DFT results

Experimentally, MgTe (P63mc) has a band gap of 3.49 eV (β, wurtzite, direct). DFT (r2SCAN) gives wurtzite magnesium telluride (#186) a calculated band gap of 3.16 eV.
EAM (force field) predicts that WMo (R3) (-3.6% biaxial strain in the (10-10) plane, other dimensions held) has an energy relative to the unstrained cell of 87.02 meV/atom and a mean in-plane stress, positive in tension of -24.48 GPa.